Calculations on a surface Ir atom (bonded to 9 Ir, and to Co of the adsorbate; 0.1 Å above the adsorbate-free surface's top heavy atom) beside intact adsorbed CoCp2 on bare Ir(111) (coverage 0.98 per nm²) with r²SCAN ΔSCF on r²SCAN+rVV10 geometries (remark: its lab check passed, but had no case like this; partly dissociated, with a bond stretched by over 18%) yield an Ir 4f7/2 core-electron binding energy (CEBE) from E$_{F}$ on a scale anchored to one measured line of 60.35 eV, an Ir 4f7/2 core-level shift with respect to the substrate line of -0.46 eV, an Ir 4f7/2 initial-state shift vs. the substrate line of -0.46 eV and an Ir 4f7/2 XPS shift due to final-state effects, measured from the substrate's own peak of 0.00 eV.